DFT results

compound  symmetry  method  volume [A^3/atom]
NaPt2PbSb  P4/nmm  DFT-r2SCAN  23.6